## cyclo[C(CH2CH3)CHCH(O)CHCH]_ads → cyclo[C(CHCH3)CHCH(O)CHCH]_ads + H_ads at the ruthenium (10-11) surface
rev-vdW-DF2 results
remark: this method missed its lab check
activation barrier from the adsorbed reactant: 0.08 eV

## AlF3* → AlF2* + F* on Mo(321)
r2SCAN+rVV10//rev-vdW-DF2 results
remark: the same calculation in rev-vdW-DF2 missed its lab check
activation barrier from the adsorbed reactant: 0.38 eV
energy of the transition state relative to the gas-phase reactant: -2.70 eV

## H2O* → OH* + H* on Rh(211)
r2SCAN+rVV10//rev-vdW-DF2 results
remark: the same calculation in rev-vdW-DF2 missed its lab check; the slab's lower magnetic state isn't used
activation barrier from the adsorbed reactant: 0.65 eV
energy of the transition state relative to the gas-phase reactant: -0.15 eV

## reaction Ir(MeCp)(chd)* → Ir(cyclo[CH2CHCHCHCHCH])(MeCp)* + H* on Ir(111), chd: 1,3-cyclohexadiene
r2SCAN+rVV10//rev-vdW-DF2 results
remark: the same calculation in rev-vdW-DF2 missed its lab check
activation barrier from the adsorbed reactant: 0.63 eV
energy of the transition state relative to the gas-phase reactant: -0.94 eV